## monoclinic arsenic (space group C2/m)
PBE+D3(BJ) results
density: 6.386 g/cm³
mean distance to the nearest neighbour: 2.688 Å
lattice constant a: 3.805 Å
lattice constant b: 3.796 Å
lattice constant c: 2.697 Å
β of the conventional cell: 90.86 °
lab value: As (grey, R-3m): density = 5.73 g/cm³ (293 K)

## SnZr3SSe7 (space group P3m1)
PBE+D3(BJ) results
density: 5.549 g/cm³
mean distance to the nearest neighbour: 2.672 Å
lattice constant a: 3.748 Å
lattice constant c: 24.03 Å
mean distance from the Sn site to its 6 nearest neighbours: 2.704 Å

## hexagonal Hf₄Al₃C₆ (space group P6₃/mmc)
r2SCAN results
density: 9.286 g/cm³
mean distance to the nearest neighbour: 2.146 Å
lattice constant a: 3.310 Å
mean distance from the Hf site to its 6 nearest neighbours: 2.350 Å

## BiSbS3 (space group R3m)
r2SCAN results
density: 5.790 g/cm³
mean distance to the nearest neighbour: 2.658 Å
lattice constant a: 3.890 Å
lattice constant c: 28.03 Å
mean distance from the S site to its 6 nearest neighbours: 2.886 Å